Calculated properties

HSE06 on r²SCAN geometries run on underdense amorphous InGaZnO4 of density 5.24 g/cm³, O atom (bonded to 1 In and 2 Ga; 3.54 Å from the defect) at an O vacancy holding one H (charge +1; as H on metal; the missing O was bonded to 1 In and 2 Zn; nearest metals In at 1.9 Å, Zn at 2.2 Å, Zn at 2.3 Å, Zn at 3.3 Å and In at 4.1 Å) (remark: such values missed their lab check; a learned potential made the glass; includes a lasting rearrangement of the glass) finished: nuclear quadrupole coupling constant C_Q of ¹⁷O = 6.32 MHz
r2SCAN run on Mo in Im-3m, #229, (111) equi-biaxial tensile straining with free Poisson relaxation perpendicular to the plane finished: lowest phonon frequency at 4% biaxial strain (small-supercell wavevectors, translational modes excluded, negative if imaginary) = 2.74 THz
harmonic transition-state theory on rev-vdW-DF2 run on CH3C(O)NC* → CH2C(O)NC* + H* on Ni(111) (remark: this method missed its lab check on barriers) finished: log₁₀ of the forward rate constant k_f (s⁻¹) at 200 °C = -0.7, log₁₀ of the forward rate constant k_f (s⁻¹) at 300 °C = 1.5, log₁₀ of the forward rate constant k_f (s⁻¹) at 400 °C = 3.1, log10 of the reverse rate coefficient in s⁻¹ per surface site at 300 °C, for unit coverages of the reacting species = 7.7
r²SCAN+rVV10 run on a free-standing (100) film of 6 cation layers cut from antipolar orthorhombic (Pbca) ZrO2, indexed on a 10.1 × 5.3 × 5.1 Å cell, with 2 HCl taken up on each face per 27 Å² cell (remark: not checked against measurements) finished: Δd_1,2/d_bulk (cation layers counted from the surface, average of both surfaces) = -0.6 %, Δd_2,3/d_bulk (cation layers counted from the surface, average of both surfaces) = -0.1 %, Δd_3,4/d_bulk (cation layers counted from the surface, average of both surfaces) = 0.0 %